DFT results

Sc<sub>4</sub>Te<sub>4</sub>Se (#12), (101) surface, top layer Sc<sub>4</sub>Te<sub>4</sub>Se, then Sc<sub>4</sub>Te<sub>4</sub>Se by r²SCAN+rVV10 → directionally averaged tensile surface stress 1.0 N/m
HfZr3N4 (R-3m), (10-11) surface, ending in half a plane of Zr over N, Zr, N and Hf by r2SCAN → directionally averaged tensile surface stress -0.3 N/m
La<sub>3</sub>NS<sub>3</sub> (#62), (101) surface, top layer S (out of LaS<sub>2</sub>), then LaS (out of LaS<sub>2</sub>) and La by r2SCAN → directionally averaged tensile surface stress -0.3 N/m
SbSiTe3 (R-3), (10-17)-oriented surface, Te termination above Te (out of SiTe), Si (out of SiTe), Sb, Te and Te by r²SCAN+rVV10 → directionally averaged tensile surface stress 0.2 N/m
BaAu2Al (Pnma), (100) surface, ending in Al over Ba by r2SCAN → directionally averaged tensile surface stress -0.1 N/m
Mn3Ni (P63/mmc), (10-10) surface, ending in 2 Mn over MnNi by r2SCAN → directionally averaged tensile surface stress 0.2 N/m
GaRu<sub>2</sub>Sc<sub>8</sub> (#44), (010) surface, top layer half a layer of Sc<sub>2</sub>Ga, then Sc by r2SCAN → directionally averaged tensile surface stress 1.4 N/m
DyRh2Ge2 (I4/mmm), (0 0 1)-oriented surface, half a layer of Dy termination above Ge by r2SCAN → directionally averaged tensile surface stress 0.4 N/m
ScHfN2 (P4/mmm), (100) surface, ending in half a plane of HfN over ScN by r2SCAN → directionally averaged tensile surface stress 1.5 N/m
Ca<sub>8</sub>SrSb<sub>6</sub> (#148), (0001) surface, top layer 3 Ca, then 3 Sb by r²SCAN+rVV10 → directionally averaged tensile surface stress 0.6 N/m
GaLaOSe<sub>2</sub> (#29), (100) surface, top layer half a layer of La<sub>2</sub>Se<sub>2</sub>, then Se by r2SCAN → directionally averaged tensile surface stress -0.4 N/m
Rh<sub>4</sub>La<sub>5</sub> (#62), (100) surface, top layer Rh, then 2 La and 2 La by r2SCAN → directionally averaged tensile surface stress 0.8 N/m
GeSe2F5 (C2/m), (20-1) surface, ending in F over F and Se by r²SCAN+rVV10 → directionally averaged tensile surface stress 0.2 N/m
Nb<sub>2</sub>ZrC<sub>2</sub> (#71), (001) surface, top layer half a layer of Zr, then C by r2SCAN → directionally averaged tensile surface stress 0.8 N/m
Si3C (P-4m2), (100) surface, ending in half a plane of SiC over 2 Si by r2SCAN → directionally averaged tensile surface stress 3.8 N/m
α-bismuth tantalate, (100) surface, top layer 2 O, then TaO<sub>2</sub> by r2SCAN → directionally averaged tensile surface stress 0.3 N/m
LaRuGe3 (I4mm), (100) surface, ending in LaRuGe3 over LaRuGe3 by r2SCAN → directionally averaged tensile surface stress 2.1 N/m
Eu2Ge (Pnma), (100) surface, ending in Eu over Eu and 2 Ge by r2SCAN → directionally averaged tensile surface stress 1.2 N/m
NiLa (#63), (010) surface, top layer La, then Ni by r2SCAN → directionally averaged tensile surface stress 1.2 N/m
CoO6Pb2W (C2/m), (10-1) face, 2 O termination above O by r²SCAN+U → directionally averaged tensile surface stress 0.1 N/m
Pd<sub>3</sub>As (#82), (100) surface, top layer Pd, then As by r2SCAN → directionally averaged tensile surface stress 1.5 N/m
Nb<sub>3</sub>AgO<sub>8</sub> (#72), (011) surface, top layer O, then O by r2SCAN → directionally averaged tensile surface stress 3.1 N/m
NaTl-type ZnLi (#227), (100) surface, top layer ZnLi, then ZnLi by r2SCAN → directionally averaged tensile surface stress 0.8 N/m
GdB<sub>6</sub> (gadolinium hexaboride) (#221), (111) surface, top layer 3 B, then Gd by r2SCAN → directionally averaged tensile surface stress 0.9 N/m
InPd<sub>2</sub> (#62), (100) surface, top layer Pd, then Pd and In by r2SCAN → directionally averaged tensile surface stress 0.5 N/m
Sn<sub>7</sub>Gd<sub>3</sub> (#65), (110) surface, top layer half a layer of Sn, then Sn and Gd by r2SCAN → directionally averaged tensile surface stress 1.0 N/m
AlZn<sub>2</sub>RhY<sub>4</sub> (#166), (01-12) surface, top layer Zn, then Y by r2SCAN → directionally averaged tensile surface stress 2.1 N/m
PdNF (P-1), (101) surface, ending in F over Pd by r²SCAN+rVV10 → directionally averaged tensile surface stress -0.8 N/m
Mo<sub>2</sub>TaO<sub>6</sub> (#102), (100) surface, top layer 3 O, then TaMo<sub>2</sub> by r²SCAN+U → directionally averaged tensile surface stress 0.4 N/m
Ni3Pd7 (C2/m), (010) surface, ending in Ni3Pd7 over Ni3Pd7 by r2SCAN → directionally averaged tensile surface stress 2.5 N/m
clinopyroxene zinc metasilicate (#15), (010) surface, top layer Zn (out of ZnO<sub>2</sub>), then 2 O (out of ZnO<sub>2</sub>) and Zn by r2SCAN → directionally averaged tensile surface stress 1.5 N/m
β-zinc diphosphide, (110) surface, top layer 2 Zn, then ZnP by r2SCAN → directionally averaged tensile surface stress -0.1 N/m